Computed values

InGaZnO$_4$ in P2/m, Os atom occupying a Ga lattice site, Ga and Zn ordered in rows, charge +2, spin 1/2, about Cs symmetry, nucleus: In with 6 O at 2.13 to 2.26 Å, 3.68 Å from the atom with the most spin, mean of 2 alike
functional: PBEsol on HSE06 geometries
remark: the sign means little, as η is near 1
indium-115 quadrupole coupling constant eQV_zz/h: 150 MHz